amorphous SiO2 with 4.1 OH per 100 Å² of surface, reaction Mo(cht)(CO)3 → Mo(cht)(CO)2* + CO (Mo(cht)(CO)3 = tricarbonyl(cycloheptatriene)molybdenum) at a full inhibitor layer of (dimethylamino)trimethylsilane (bound by SiMe3(NMe2) + H* → SiC3H9* + C2H7N; 2.8 per nm²), less one molecule per cell,, 1.45 nm² cell, gas at 10 Pa | transition-state theory on optB88-vdW//r2SCAN+rVV10 (remark: not checked against measurements; from a constrained structure, not a true saddle; one patch of a glass that a learned potential made; the slab has a lower form; with estimated vibrations) | log10 of the net rate per site in s⁻¹, ignoring competing reactions (150 °C) -14.2 | log10 of the net rate per site in s⁻¹, ignoring competing reactions (250 °C) -11.7 | log10 of the net rate per site in s⁻¹, ignoring competing reactions (350 °C) -10.0
V4O7 [P-1] | r2SCAN+rVV10//rev-vdW-DF2 (remark: not checked against measurements; open d shells are described poorly without a U) | energy of formation -2.73 eV per atom [measured: formation enthalpy = -2663.6 kJ/mol (298 K)]
antipolar orthorhombic Pbca HfO2 with a calcium cation fraction of 3.12% and a compensating oxygen-vacancy concentration of 1.56% of O sites, clamped to the polar phase's (001) plane at +2% biaxial strain, in its own lowest orientation, one quasi-random Hf31CaO63 cell | r2SCAN+rVV10 (remark: not checked against measurements) | shortest edge of the pseudocubic cell 4.928 Å | middle edge of the pseudocubic cell 5.122 Å | longest edge of the pseudocubic cell 5.340 Å
a-InGaZnO4 at a low density of 5.53 g/cm³, H atom (neighbours Zn at 1.78 Å (which has 4 O), In at 2.15 Å (6 O); nearest O at 2.10 and 2.46 Å) at interstitial H (charge 0; as H on metal; nearest metals Zn at 1.8 Å, In at 2.2 Å, In at 3.0 Å, Zn at 3.1 Å and Zn at 3.3 Å) | HSE06 on r2SCAN geometries (remark: a learned potential made the glass; the structure isn't a minimum in HSE06; this form is never the stable one in HSE06) | net s spin on the atom (in its PAW sphere) 0.228 electrons
a-Ga2O3, Ga atom (neighbours O at 1.81, 1.83, 1.85 and 1.86 Å; nearest metal Ga at 3.02 Å; 4.39 Å from the defect) at an O vacancy (charge +1; the missing O was bonded to 3 Ga; nearest metals Ga at 1.7 Å, Ga at 2.0 Å, Ga at 2.3 Å, Ga at 3.1 Å and Ga at 3.6 Å) | HSE06 on r2SCAN geometries (remark: not checked against measurements; a learned potential made the glass; this method's Ga and In couplings were 30 to 70% too small in two measured radicals; the isotropic part lacks core polarization; this form is never the stable one in HSE06) | isotropic ⁶⁹Ga hyperfine coupling 55.6 MHz | principal ⁶⁹Ga hyperfine value (smallest in size) 52.4 MHz | principal ⁶⁹Ga hyperfine value (middle in size) 53.2 MHz | principal ⁶⁹Ga hyperfine value (largest in size) 61.1 MHz
gas-phase dissociation Zn(OMe)2⁺ → Zn(OMe)⁺ + OCH3 | ωB97M-V//ωB97X-D3(BJ) (remark: not checked against measurements) | dissociation energy at 0 K 2.43 eV
the gas-phase dissociation Ru(C4H6)(CO) → Ru(CO) + 1,3-C4H6, ligand: butadiene | CCSD(T)//ωB97X-D3(BJ) (remark: not checked against measurements; some of this molecule's thresholds have a large triples correction) | bond dissociation energy at 0 K 2.77 eV
amorphous Si3N4 with 4.3 NH2 and 4.3 NH per nm², reaction [C2H3O2]* + HfCp(OMe)3 → OMe* + [C2H3O2]Hf(C5H5)(OMe)2 (HfCp(OMe)3 = (cyclopentadienyl)trimethoxohafnium) at a full inhibitor layer of acetic acid (bound by AcOH + NH2* → C2H3O2* + NH3; 4.3 per nm²), less one molecule per cell,, 1.16 nm² cell, gas at 10 Pa | transition-state theory on optB88-vdW//r2SCAN+rVV10 (remark: not checked against measurements; its edge-sharing tetrahedra may be unusually reactive; one patch of a glass that a learned potential made; the slab has a lower form; with estimated vibrations) | log10 of the net rate per site in s⁻¹, ignoring competing reactions (150 °C) -13.2 | log10 of the net rate per site in s⁻¹, ignoring competing reactions (250 °C) -11.9 | log10 of the net rate per site in s⁻¹, ignoring competing reactions (350 °C) -11.0